First-principles data

- TaCoIrNi (Pmmm): PBEsol elastic Debye temperature 432.4 K
- TaMo2N3 (R32): TM energy of formation -0.69 eV per atom